Calculated properties

TaNb$_{2}$WS$_{8}$ (space group Pmm2), P atom occupying a S lattice site (next to 1 Nb and 2 Ta), 1 in 16
functional: HSE06 hybrid DFT
density of states within about 0.4 eV of the Fermi level: 0.369 states/eV per atom

ordered Cd$_{0.125}$Zn$_{0.875}$S (space group Pm), Al atom occupying a Zn lattice site (site 4 of 7), 1 in 14
functional: HSE06 hybrid DFT
remark: doubtful: it includes the strain energy of another functional's geometry
substitution energy: 1.40 eV

ordered NaBr$_{0.75}$Cl$_{0.25}$ (space group Pm-3m)
functional: r2SCAN meta-GGA
remark: doubtful: the differences between the cells may be largely numerical noise or rounding
volume: 24.7 Å³ per atom

Sc2CoSi2 (space group C2/m)
functional: r2SCAN meta-GGA
lattice constant a: 9.845 Å
lattice constant b: 3.939 Å
lattice constant c: 9.410 Å

BaPd$_{2}$Ga (space group R-3m), (11-20) face, 8.8 Å film
functional: r2SCAN meta-GGA
remark: doubtful
density of states within about 0.2 eV of the Fermi level: 0.510 states/eV per atom

Cs2LiSb (space group Cmcm), Ge substituting for Sb, 1 in 8
functional: r2SCAN meta-GGA
lattice constant a: 11.66 Å
lattice constant b: 8.851 Å
lattice constant c: 6.775 Å
mean distance from the doped site to its 2 nearest neighbours: 2.628 Å
change in volume per atom: -0.653 %

V$_{14}$MoIr (space group P4/mmm), neutral Ir-on-vanadium antisite (site 2 of 5), 32-atom cell, from the pure elements
functional: DFT (PBEsol)
formation energy: -1.83 eV

Ni$_{2}$H (space group P-3m1), (10-11) face, 9.6 Å film
functional: r2SCAN meta-GGA
density of states within about 0.2 eV of the Fermi level: 0.872 states/eV per atom
spin polarisation near the Fermi level: -60.83 %
largest spin moment on one atom: 0.810 μB

Ti3Ir2CuGaAl2 (space group Amm2), (010) surface, 18.6 Å film
functional: DFT-LDA
density of states within about 0.2 eV of the Fermi level: 0.614 states/eV per atom

YSc$_{4}$AlN$_{6}$ (space group C2/m), (100) face, 14.2 Å film
functional: HSE06 hybrid DFT
remark: doubtful: the cell's symmetry or starting geometry may have kept it from a lower structure
theoretical smallest direct gap: 1.024 eV

LaIrPtSi2 (space group P4/nmm)
functional: PET-OMAD-S (machine-learned potential)
remark: without LO-TO splitting
highest zone-center phonon: 394 cm⁻¹

Ba$_{2}$LaRhO$_{6}$ (space group Fm-3m), (110) face, 6.0 Å film
functional: r2SCAN meta-GGA
electron affinity: 3.15 eV

NpCuPO (space group P4/nmm), Lu atom occupying a Np lattice site, 1 in 8
functional: PET-OMat-S (machine-learned potential)
substitution energy: -1.11 eV

Ta$_{3}$Si$_{2}$ (space group P4/mbm), neutral interstitial O atom, 30-atom cell, Si-rich
functional: SevenNet-l3i5 (machine-learned potential)
formation energy: -1.62 eV

BaPbI (space group R-3m)
functional: SevenNet-l3i5+D3(BJ) (machine-learned potential)
elastic constant C44: 4.05 GPa
Poisson's ratio (Hill average): 0.385

Ba2Au4AgSi3 (space group C222), Zn substituting for Si (5-fold site), 1 in 9
functional: HSE06 hybrid DFT
density of states within about 0.4 eV of the Fermi level: 0.295 states/eV per atom

PdGeS$_{3}$ (space group C2/m), Pt atom occupying a Pd lattice site, 25% Pt
functional: r2SCAN+rVV10
theoretical widest gap near the Fermi level: 1.310 eV
theoretical gap between filled and empty levels: 1.310 eV

CaLa$_{4}$Au$_{5}$ (space group P4/mmm)
functional: PET-OMAD-S (machine-learned potential)
lowest optical phonon at the zone centre (negative if imaginary): 21.81 cm⁻¹

Sr$_{5}$Au$_{2}$Ag (space group Fmmm)
functional: HSE06 hybrid DFT
density of states within about 0.4 eV of the Fermi level: 0.547 states/eV per atom

PdAg$_{5}$ (space group Cmmm), Ni atom occupying a Pd lattice site, 1 in 6
functional: r2SCAN meta-GGA
lattice constant a: 4.118 Å
lattice constant b: 11.93 Å
lattice constant c: 4.080 Å
mean distance from the doped site to its 12 nearest neighbours: 2.827 Å
change in volume per atom: -0.685 %

zinc-blende AlAs (space group F-43m)
functional: mBJ
theoretical widest gap near the Fermi level: 2.182 eV
theoretical gap between filled and empty levels: 2.182 eV
observed: band gap 2.15 eV (zincblende, 298 K)

Fr$_{2}$NiO$_{2}$ (space group I4/mmm)
functional: sX-LDA
theoretical widest gap near the Fermi level: 3.167 eV
theoretical gap between filled and empty levels: 3.167 eV
largest spin moment on one atom: 1.654 μB

Ta$_{5}$GaB$_{2}$ (space group Fmmm), N atom occupying a B lattice site, 1 in 8
functional: r2SCAN+D3(BJ)
substitution energy: 0.51 eV

Cs$_{2}$CuMnCl$_{6}$ (space group I4/mmm), neutral Cl vacancy (next to 1 Mn), 30-atom cell
functional: r2SCAN meta-GGA
theoretical widest gap near the Fermi level: 1.981 eV
theoretical gap between filled and empty levels: 0.000 eV